DFT results

[r²SCAN on HSE06 geometries] GaN, Sc at the Ga position paired with Li at the Ga position, charge 0, spin 1, about Cs symmetry, nucleus: Ga with 4 N at 1.89 to 1.97 Å, 3.29 Å from the atom with the most spin, mean of 2 alike (remark: the isotropic part lacks core polarization; in a test radical the isotropic part was over 25% off the all-electron value): isotropic ⁶⁹Ga hyperfine coupling a = -13.9 MHz, axial ⁶⁹Ga hyperfine coupling b (A∥ = a + 2b) = 0.45 MHz
[PBEsol on HSE06 geometries] zinc-blende GaAs [F-43m], As on Ga's site next to B on Ga's site, charge +1, spin 1/2, about Cs symmetry, nucleus: Ga with 4 As at 2.45 to 2.46 Å, 10.52 Å from the atom with the most spin (remark: the isotropic part lacks core polarization): isotropic ⁶⁹Ga hyperfine coupling a = 55.0 MHz, axial ⁶⁹Ga hyperfine coupling b (A∥ = a + 2b) = 1.98 MHz
[HSE] β-Ga2O3 [C2/m], Zr at the Ga position paired with Li at the Ga position, charge +1, spin 1, on the Ga site with 4 O at a mean 1.84 Å and the Ga site with 6 O at a mean 2.00 Å, about C1 symmetry, nucleus: Ga with 6 O at 1.92 to 2.09 Å, 2.02 Å from the atom with the most spin (remark: the isotropic part lacks core polarization): isotropic ⁶⁹Ga hyperfine coupling a = -32.0 MHz, axial ⁶⁹Ga hyperfine coupling b (A∥ = a + 2b) = -0.30 MHz